Calculated properties

MACE-MPA-0 (machine-learned potential) predicts that anatase TiO2 in I41/amd (started as C2/c) has a ΔE vs. anatase of 0.000 meV/atom.
non-SCC DFTB (tight binding) gives α-quartz silica in P3221 a ΔE vs. anatase of -312.9 meV/atom.